DFT results

Q: What does HSE06 give for the arsenic–hydrogen complex (As_Si–H_i) in alpha-quartz O2Si (P3_221) (charge +1, spin 1/2, about C1 symmetry, nucleus: O with 1 Si at 1.66 Å and 1 As at 1.73 Å, 1.73 Å from the atom with the most spin) (remark: this charge is never the stable one)?
A: The p contribution to the site's PAW-sphere spin magnetisation is 0.181 electrons.

Task: estimate the HSE06 result for an arsenic-on-aluminum substitution in α-Al2O3 (R-3c) (charge -1, spin 1/2, about C3 symmetry, nucleus: O with 4 Al at 1.87 to 1.99 Å, 2.9 Å from the atom with the most spin, mean of 3 alike).
Answer: p contribution to the site's PAW-sphere spin magnetisation 0.015 electrons

Q: What does HSE06 give for an oxygen–silicon divacancy (v_O–v_Si) in sinoite (N2OSi2) (charge -1, spin 1/2, about C1 symmetry, nucleus: N with 3 Si at 1.71 to 1.76 Å, 2.66 Å from the atom with the most spin)?
A: The p contribution to the site's PAW-sphere spin magnetisation is 0.029 electrons.

Task: estimate the HSE06 result for the nitrogen–nitrogen complex (N_O–N_O) in OZn (charge -1, spin 1/2, about Cs symmetry, nucleus: N with 4 Zn at 1.93 to 1.96 Å, part of the defect and with the most spin, mean of 2 alike).
Answer: p contribution to the site's PAW-sphere spin magnetisation 0.277 electrons

Q: What does HSE06 give for a missing titanium atom in tetragonal O3SrTi (charge -3, spin 1/2, about C1 symmetry, nucleus: O with 1 Ti at 1.94 Å and 4 Sr at 2.44 to 3.05 Å, with the most spin) (remark: this charge is never the stable one; some of the distortion may be the host's own)?
A: The p contribution to the site's PAW-sphere spin magnetisation is 0.592 electrons.

Q: What does HSE06 give for a missing titanium atom in anatase (O2Ti) (charge -1, spin 1/2, about Cs symmetry, nucleus: O with 2 Ti at 1.79 to 1.82 Å, 2.62 Å from the atom with the most spin, mean of 2 alike) (remark: this charge is never the stable one; the state is in doubt)?
A: The p contribution to the site's PAW-sphere spin magnetisation is 0.006 electrons.

Q: What does HSE06 give for Co on Hf's site in monoclinic HfO2 (P21/c) (charge +2, spin 3/2, about C1 symmetry, nucleus: O with 1 Co at 1.93 Å and 3 Hf at 2.22 to 2.67 Å, 1.93 Å from the atom with the most spin) (remark: a lower, rearranged state exists; the ground state is unsure)?
A: The p contribution to the site's PAW-sphere spin magnetisation is 0.105 electrons.

Task: estimate the HSE06 result for interstitial aluminum in AlN (charge 0, spin 1/2, about Cs symmetry, nucleus: N with 5 Al at 1.85 to 2.11 Å, 3.26 Å from the atom with the most spin).
Answer: p contribution to the site's PAW-sphere spin magnetisation 0.033 electrons